Computed values

Formula & Symmetry & System & experiment & Method & Remark & Electron affinity [eV] \\
\hline
WZ InP (11$\bar{2}$0) & - & film 10.4 angstroms in thickness & InP (cubic, F-43m): electron affinity 4.4 eV & DFT (r2SCAN) & - & 3.86 \\
hexagonal Li3Sb & P63/mmc & (0001) surface, 4.2 Å film & Li3Sb (hexagonal, P63/mmc): electron affinity 2.9 eV (n-type photocathode) & DFT (PBE) & - & 1.81 \\
CaMgS$_{2}$ (10$\bar{1}$0) & R$\bar{3}$m & film 5.6 angstroms in thickness & - & PBE+D3 & - & 2.55 \\
NaH (0 0 1) & Fm$\bar{3}$m & film 21.5 angstroms in thickness & - & WC & - & 0.87 \\
wurtzite ZnS (11$\bar{2}$0) & P6$_{3}$mc & film 11.3 angstroms in thickness & ZnS (phase not stated): electron affinity 3.9 eV (300 K) & DFT (LDA) & - & 3.90 \\
zinc-blende CdS & F-43m & (110) surface, 10.4 Å film & CdS (P63mc): electron affinity 4.5 eV (n-type) & DFT (PBE) & - & 4.41 \\
HfZrO$_{4}$ (0 1 0) & P2$_{1}$/m & film 7.1 angstroms in thickness & - & DFT (PBEsol) & - & 2.34 \\
alpha-CaF$_{2}$ (1 1 1) & - & film 12.5 angstroms in thickness & - & DFT (r2SCAN) & - & 0.87 \\
Pb$_{5}$SSe$_{2}$Te$_{2}$ (0 1 0) & R3m & film 6.6 angstroms in thickness & - & DFT (PBE) & - & 3.97 \\
YSc$_{2}$N$_{3}$ (0 1 0) & Immm & film 7.0 angstroms in thickness & - & DFT (PBE) & - & 3.13 \\
Mo3TeSe5 & - & sheet & - & DFT (PBE) & doubtful & 3.67 \\
In$_{2}$S$_{3}$ (0001) & R$\bar{3}$c & film 6.0 angstroms in thickness & - & DFT (LDA) & - & 5.07 \\
rutile TiO2 & P42/mnm & (100) surface, 6.9 Å film & TiO2 (rutile, P42/mnm): electron affinity 3.9 eV (approximate) & rSCAN & - & 5.71 \\
SnPtS$_{4}$ & C2/m & sheet, N = 3 layers & - & hybrid DFT (HSE06) & - & 4.86 \\
GeBiSbTe4 & - & sheet & - & DFT (r2SCAN) & doubtful & 4.82 \\
Y$_{2}$O$_{3}$ (0001) & R$\bar{3}$c & film 15.2 angstroms in thickness & Y2O3 (Ia-3): electron affinity 1.84 eV & DFT (LDA) & - & 1.32 \\
beta-NaFeO2-type LiGaS$_{2}$ (0 1 0) & - & film 15.8 angstroms in thickness & - & DFT (LDA) & - & 3.77 \\
alpha-NaCoO$_{2}$ (11$\bar{2}$0) & - & film 5.8 angstroms in thickness & - & DFT (PBE) & - & 3.36 \\
InGaSe$_{2}$ & P$\bar{3}$m1 & sheet, N = 2 layers & - & DFT (LDA) & - & 4.98 \\
K$_{2}$PdC$_{2}$ (11$\bar{2}$0) & P$\bar{3}$m1 & film 7.8 angstroms in thickness & - & DFT (LDA) & - & 2.23 \\
KNaTe (0 0 1) & Pnma & film 18.5 angstroms in thickness & - & DFT (r2SCAN) & - & 1.25 \\
CuSi$_{2}$P$_{3}$ (11$\bar{2}$0) & P3m1 & film 3.7 angstroms in thickness & - & PBE+D4 & - & 4.65 \\
AuBr3Cs perovskite & I4/mmm, #139 & (100)-oriented surface, 15.9 Å film & - & HSE06@PBE & - & 5.04 \\
cuprite (Cu$_{2}$O) & - & (1 1 1)-oriented surface, film 9.8 angstroms in thickness & Cu2O (cuprite, Pn-3m): electron affinity 3.1 eV (300 K, approximate value) & DFT (PBEsol) & - & 4.35 \\
zinc-blende HgSe & F-43m & (110) surface, 6.6 Å film & - & DFT (PBEsol) & - & 4.61 \\
Ga2AlSbAs2 & Imm2 & (100) surface, 8.3 Å film & - & DFT (PBE) & - & 3.86 \\
In$_{3}$GaP$_{4}$ (0 1 0) & Cm & film 4.1 angstroms in thickness & - & DFT (PBEsol) & - & 3.72 \\
Bi$_{2}$Te$_{3}$ & - & sheet & - & WC & - & 4.44 \\
NaAuTe (11$\bar{2}$0) & P6$_{3}$/mmc & film 9.4 angstroms in thickness & - & DFT (PBE) & - & 3.19 \\
GaAl$_{2}$P$_{3}$ (11$\bar{2}$0) & P3m1 & film 3.9 angstroms in thickness & - & DFT (PBE) & - & 3.78 \\
BaSrZn$_{2}$O$_{2}$S$_{2}$ (0 1 0) & Amm2 & film 3.9 angstroms in thickness & - & HSEsol & - & 1.98 \\
Ga$_{2}$AlAsSb$_{2}$ (0 1 0) & Imm2 & film 6.4 angstroms in thickness & - & hybrid DFT (HSE06) & - & 4.53 \\